When cobalt osmium arsenide (CoOsAs₄) in C2/m, monoclinic is calculated with DFT-r2SCAN, the Fermi-level density of states normalized to its average on the emptier side is 0.17 and the average electronic DOS on the emptier side of EF is 0.33 per eV per atom.
When Cs3Ta2Te6 in Amm2 is calculated with DFT-r2SCAN, the Fermi-level density of states normalized to its average on the emptier side is 0.30 and the average electronic DOS on the emptier side of EF is 0.47 per eV per atom.
We ran DFT-r2SCAN on the Zr-Re-Rh compound Zr₂ReRh in Pm3̄m, cubic and found that its Fermi-level density of states normalized to its average on the emptier side is 0.46 and its average electronic DOS on the emptier side of EF is 0.69 per eV per atom.
We ran DFT-r2SCAN on silver tantalum selenide (AgTaSe₃) in Cmcm, orthorhombic and found that its Fermi-level density of states normalized to its average on the emptier side is 0.12 and its average electronic DOS on the emptier side of EF is 0.24 per eV per atom.